Computed values

Calculations on a complex of Sc replacing Hf and Y replacing Hf in monoclinic hafnium dioxide (charge -1, spin 1/2, about C1 symmetry, nucleus: O with 3 Hf at 2.04 to 2.18 Å, 2.7 Å from the atom with the most spin) with PBEsol on HSE06 geometries (remark: this charge is never the stable one) yield an isotropic ¹⁷O hyperfine coupling a of -6.51 MHz, an axial ¹⁷O hyperfine coupling b (A∥ = a + 2b) of -11.1 MHz and a net spin on the atom (in its Voronoi cell) of 0.071 electrons.